We ran r²SCAN on Y10Sn3As3 (P-62m) and found that its shear modulus of elasticity is 46.3 GPa, its Young modulus is 114 GPa, its Poisson ratio (ν) is 0.23, its D_calc is 5.79 g cm⁻³, its bulk modulus B is 70.0 GPa and its elastic anisotropy (universal index) is 0.05. We ran r²SCAN on SrGaAlS4 (P4/nbm) and found that its electron band mass is 0.41 m_0. We ran r2SCAN+rVV10 on RhSnTe4 (C2/m) and found that its ħω_p (intraband, unscreened) is 2.58 eV, its minimum principal-axis bare plasma energy ħω_p,min is 1.87 eV, its ħω of the lowest plasmon is 17.42 eV, its solar absorptance of an opaque sample is 51 %, its daylight transmittance of a 10 nm film is 20 % and its hyperbolic window width is 0.00 eV. When HfAu6Zn6 (P6/mmm) is calculated with r²SCAN, the ε′(633 nm) is -4.2 and the imaginary part of the dielectric function at 633 nm is 25.